DFT results

α-cristobalite SiO2(101) with 4.9 single silanols per nm², O atom (in HMgO; bonded to H and Mg; accepting an H bond from O) of the adsorbed product of the step O-Mg(C5H5)* + H2O → O-Mg(OH)* + CpH (earlier: MgCp2 binds at O-H and loses Cp as CpH), coverage 0.61 per nm² by r2SCAN+rVV10 (remark: the product may have lower forms) -> r(O-H) 0.95 Å, r(O-Mg) 1.84 Å, H···A contact length of the accepted hydrogen bond (D = O) 1.48 Å, z − z(top heavy atom of the adsorbate-free surface) 1.4 Å
bare MgO(100) surface, O atom (bonded to H and C) of intact adsorbed acetic acid, adsorbed at a surface density of 0.71 × 10¹⁴ per cm² by r2SCAN+rVV10 (remark: at best metastable, as a reacted form is lower) -> r(O-H) 0.97 Å, r(O-C) 1.34 Å, z − z(top heavy atom of the adsorbate-free surface) 4.4 Å
non-crystalline InGaZnO4 carrying 6.9 OH per nm² of surface, surface O atom (bonded to H and In; donating an H bond to O; 0.4 Å above the adsorbate-free surface's top heavy atom) beside intact adsorbed SiMe2(NMe2)2, adsorbed at a surface density of 0.86 × 10¹⁴ per cm² by r2SCAN+rVV10 (remark: one small patch, and a learned potential made the glass; the surface is metastable, as it has a lower form; a bond of the surface opens) -> r(O-H) 0.97 Å, r(O-In) 2.03 Å, d(H···O) of the donated H-bond 2.18 Å
non-crystalline Al2O3 carrying 7.2 OH per nm² of surface, surface O atom (bonded to H and Al, and to Si of the adsorbate; 0.2 Å below the adsorbate-free surface's top heavy atom) beside intact adsorbed SiH2Cl2, adsorbed at a surface density of 0.90 × 10¹⁴ per cm² by r2SCAN+rVV10 (remark: one small patch, and a learned potential made the glass; the surface is metastable, as it has a lower form; a bond of the surface opens) -> r(O-H) 0.96 Å, r(O-Al) 1.84 Å, length of the O-Si bond to the adsorbed species 1.87 Å
hydroxylated monoclinic HfO2(-111), with 2.3 terminal OH and 2.3 bridging OH per nm², O atom (bonded to H and O, and to Hf of the surface; donating an H bond to O) of intact adsorbed H2O2, coverage 0.76 per nm² by r2SCAN+rVV10 -> r(O-H) 1.02 Å, interatomic distance between bonded O atoms 1.45 Å, distance from adsorbate O to the bonded surface Hf atom 2.30 Å, d(H···O) of the donated H-bond 1.57 Å, z − z(top heavy atom of the adsorbate-free surface) 0.4 Å
Si(100)-(2×1), with one F on each dimer atom, O atom (in C2H4O2; bonded to H and C) of reacted acetic acid (inserted into a surface Si-Si bond), coverage 0.85 per nm² by r2SCAN+rVV10 (remark: other products may be lower) -> r(O-H) 0.97 Å, r(O-C) 1.41 Å, z − z(top heavy atom of the adsorbate-free surface) 0.1 Å
clean (010)-oriented NiSi surface (Pnma convention, b shorter than a and c), O atom (bonded to H and C, and to Si of the surface; donating an H bond to O) of intact adsorbed acetylacetone (enol), adsorbed at a surface density of 0.89 × 10¹⁴ per cm² by r2SCAN+rVV10 (remark: the thin slab distorts; the surface is metastable, as it has a lower form) -> r(O-H) 1.03 Å, r(O-C) 1.52 Å, distance from adsorbate O to the bonded surface Si atom 1.83 Å, d(H···O) of the donated H-bond 1.48 Å, z − z(top heavy atom of the adsorbate-free surface) 1.5 Å
OH-terminated m-ZrO2(001) (7.5 bridging OH nm⁻²), surface O atom (bonded to H and 2 Zr; donating an H bond to O; 0.7 Å below the surface's top heavy atom; one of 4 alike) by r2SCAN+rVV10 -> r(O-H) 0.97 Å, length of the shortest oxygen–zirconium bond 2.17 Å, max. O-Zr bond distance 2.20 Å, d(H···O) of the donated H-bond 2.07 Å
hydroxylated h-La2O3(0001) with 10.0 OH nm⁻², surface O atom (bonded to H and 2 La, and to Hf of the adsorbate; level with the adsorbate-free surface's top heavy atom) beside the adsorbed product of the step O-H* + O-Hf(NEtMe)3* → (O)2Hf(NEtMe)2* + HNEtMe (earlier: Hf(NEtMe)4 binds at O-H and loses NEtMe as HNEtMe), adsorbed at a surface density of 0.83 × 10¹⁴ per cm² by r2SCAN+rVV10 (remark: one of several forms of this termination; the surface is metastable, as it has a lower form; the product may have lower forms) -> r(O-H) 0.96 Å, length of the shortest oxygen–lanthanum bond 2.53 Å, max. O-La bond distance 2.58 Å, length of the O-Hf bond to the adsorbed species 2.23 Å
Ir(111) slab with a p(2×2) array of O adatoms in threefold fcc positions (¼ monolayer), O atom (bonded to H and C, and to Ir of the surface; donating an H bond to O) of intact adsorbed iPrOH, adsorbed at a surface density of 0.98 × 10¹⁴ per cm² by r2SCAN+rVV10 -> r(O-H) 0.97 Å, r(O-C) 1.47 Å, distance from adsorbate O to the bonded surface Ir atom 2.18 Å, d(H···O) of the donated H-bond 2.22 Å, z − z(top heavy atom of the adsorbate-free surface) 0.9 Å
bare NiAl(110) surface, O atom (bonded to H and O) of intact adsorbed H2O2, adsorbed at a surface density of 1.08 × 10¹⁴ per cm² by r2SCAN+rVV10 (remark: at best metastable, as a reacted form is lower) -> r(O-H) 0.99 Å, interatomic distance between bonded O atoms 1.48 Å, z − z(top heavy atom of the adsorbate-free surface) 2.9 Å
bare Rh(111), O atom (bonded to H and C) of intact adsorbed acetic acid, coverage 1.01 per nm² by r2SCAN+rVV10 -> r(O-H) 1.01 Å, r(O-C) 1.31 Å, z − z(top heavy atom of the adsorbate-free surface) 3.0 Å